Simulation summary

| crystal | case | method | remark | specific resistance added to the clean boundary's [fΩ m²] | specific resistance [fΩ m²] | mean electron reflection probability [%] | Landauer conductance per area [×10¹⁵ S/m²] |
|---|---|---|---|---|---|---|---|
| Ta at the symmetric Σ9 (221)[1-10] tilt GB in Ir (fcc) | Ir-site substitution, solute areal density 4.51 nm⁻² | PBEsol + SOC + Landauer transport | the same calculation in r2SCAN missed its lab check on pure metals' clean boundaries; may not be converged | 0.278 | 0.950 | 64.0 | 0.6738 |
| zinc-containing Σ = 3 (110) twist boundary in body-centred cubic Mo | Mo-site substitution, solute areal density 4.75 nm⁻² | LAK + Landauer transport | the same calculation in r2SCAN missed its lab check on pure metals' clean boundaries; may not be converged | 0.334 | 1.13 | 55.6 | 0.4937 |